C (Fd-3m), interstitial H atom at an intrinsic stacking fault (ISF) on (111), charge +1 | r2SCAN (VASP) (remark: a relaxation didn't converge) | net atomic charge of H from Bader analysis, lowest-energy site in the fault -0.1 e | closest hydrogen–carbon contact at the energetically preferred site inside the fault 1.132 Å | hydrogen Bader net charge away from the fault (bulk-like site) -0.1 e | smallest hydrogen–carbon separation well away from the fault 1.131 Å
O-site H (H_O) in a low-density amorphous InGaZnO4 model (5.24 g/cm³), charge 0, with H bonded to Ga at 1.67 Å, Ga at 1.90 Å, and 2.66 Å from the nearest O | r2SCAN (remark: a learned potential made the glass) | Bader charge on H -0.46 e
Ta (P4_2/mnm), H_i, another low site, H next to 4 Ta, 1.87 Å from the nearest ideal Ta site | r2SCAN | Bader charge on H -0.70 e | volume of the H atom's Bader basin 4.6 Å3
V_O+H complex in a-SnZnO with Sn:Zn = 1:1, charge 0, with H bonded to Zn at 1.71 Å, Sn at 1.90 Å, and 2.60 Å from the nearest O | r2SCAN (remark: a learned potential made the glass) | Bader charge on H -0.32 e
an O vacancy holding one H in amorphous Ga-Sn-Zn oxide (Ga:Sn:Zn = 1:2:4), charge 0, with H bonded to Sn at 1.82 Å, Zn at 1.92 Å, and 2.68 Å from the nearest O | r2SCAN (remark: a learned potential made the glass) | Bader charge on H -0.45 e
an O vacancy holding one H in amorphous Ga-Sn oxide (Ga:Sn = 1:1), charge 0, with H bonded to Ga at 1.55 Å, Sn at 2.33 Å, and 2.31 Å from the nearest O | r2SCAN (remark: a learned potential made the glass) | Bader charge on H -0.42 e